[DFT-HSE06] Zn5S4Te (I-4), (100) surface, 8.7 Å film: conduction band minimum below the vacuum level = 3.57 eV
[HISS] chalcopyrite lithium aluminum telluride, substitutional cobalt impurity at the aluminum site (Co(Al)), 1 in 10 (remark: doubtful): computed largest gap near E_F = 1.508 eV, computed gap between the highest occupied and lowest unoccupied levels = 1.262 eV